Crystal, Theory, Remark, Result
gold(111) on MoSi-terminated pentamolybdenum trisilicide (110) (W5Si3 type), r²SCAN+rVV10, -, interfacial cleavage energy 3.19 J/m2; work of adhesion (capped at twice the metal surface energy) 2.45 J/m2; angle of contact 0 °; equilibrium interface separation deq 1.90 Å
P-6m2 TaN(10-11) on R-3m NaErS2(10-14), r²SCAN+rVV10, this method failed a lab check: work of separation, work of separation (WoS) 2.36 J/m2
orthorhombic copper germanide (001) covered by hexagonal YCu5(10-10), r²SCAN+rVV10, -, work of separation (WoS) 2.93 J/m2; minimum atom–atom distance between film and substrate 2.40 Å; work function difference (YCu5 minus Cu3Ge) -1.28 eV
tetragonal platinum(II) sulfide (101) covered by fcc lead(100), r²SCAN+rVV10, this method failed a lab check: work of separation, work of separation (WoS) 1.45 J/m2
Pnnm FeAs2(010) on P63mc ZnO(11-20), r²SCAN+rVV10, -, work of separation (WoS) 0.99 J/m2; minimum atom–atom distance between film and substrate 1.81 Å; interface dipole potential step ΔV 0.34 eV
tetragonal AlGaAs2(100) [zincblende (110)] covered by tetragonal Ti5Si4(001), r²SCAN+rVV10, this method failed a lab check: work of separation, work of separation (WoS) 1.73 J/m2
lead(111) on dimolybdenum nitride (001) (anti-anatase type), r²SCAN+rVV10, -, interfacial cleavage energy 1.70 J/m2; work of adhesion (capped at twice the metal surface energy) 0.93 J/m2; angle of contact 0 °; equilibrium interface separation deq 2.40 Å
rhombohedral RbNdO2(0001) covered by bcc cesium(100), r²SCAN+rVV10, this method failed a lab check: work of separation, work of separation (WoS) 0.49 J/m2